Computed values

Cs2SiF6:Mn⁴⁺ at 1 GPa was studied in our DFT code and PySCF (periodic CASCI), where its ²E level equals 1.800 eV, its Stokes shift of ⁴T2 equals 0.430 eV and its emission energy equals 1.800 eV.